First-principles data

compound; symmetry; functional; bulk modulus K [GPa]
LT-GePtTi; -; PBEsol; 168
CdLaAg2; R-3m; PBEsol; 65
Ba₃S₇Ti₂; I4/mmm, no. 139; PBEsol; 68
B₄Ni; R-3m, no. 166; PBEsol; 262
Cr₂FeIr₉; P-3m1, no. 164; PBEsol; 336
Ge₂Mg₂O₈Sn; C2/m, no. 12; SevenNet-l3i5 (machine-learned potential); 135
InAlGa2As2Sb2; Pm; PET-OMAD-S (machine-learned potential); 54
Ga₂Ir₂MgZn; P-3m1, no. 164; HSE06; 156
CNV₂; P3m1, no. 156; PET-MAD-S 1.6 (machine-learned potential); 264
Al₃Ge₂RhZr₃; P-62m, no. 189; PET-OMat-S (machine-learned potential); 122
chalcopyrite zinc silicon nitride; -; BEEF-vdW; 193
Co₂MgSc₃; P4/mmm, no. 123; HSE06; 68